DFT results

cubic ordered YGa0.5Al0.5 (No. 225)
functional: r2SCAN meta-GGA
formation enthalpy: -0.55 eV atom⁻¹

orthorhombic SiGe2S6 (No. 43)
functional: DFT (PBEsol)
remark: doubtful: two programs disagree under PBEsol
volume: 26.9 Å3/atom

trigonal Ca3NbSn2O9 (No. 164)
functional: MACE-MPA-0 (machine-learned potential)
lowest optical-branch frequency at the BZ center (negative for an imaginary mode): -188.9 1/cm

monoclinic BaPbS2 (No. 6), cell parameters taken from BaSnS2
functional: WC
theoretical Eg (direct): 1.214 eV

tetragonal Ti2Cd (No. 139), cell parameters taken from Ti2Ir
functional: PET-OMat-S (machine-learned potential)
lowest optical-branch frequency at the BZ center (negative for an imaginary mode): 209.8 1/cm

hexagonal ordered Ti2Ga0.5In0.5 (No. 187)
functional: r2SCAN meta-GGA
remark: without LO-TO splitting
highest Γ-point phonon frequency: 297 1/cm

KLiZnTe2 (P3m1)
functional: r2SCAN meta-GGA
formation enthalpy: -0.98 eV atom⁻¹

hexagonal HfRuP (No. 189)
functional: DFT (PBEsol)
theoretical band gap: 0.00 eV
experiment: band gap 0 eV (hexagonal Fe2P type, a metal, no gap)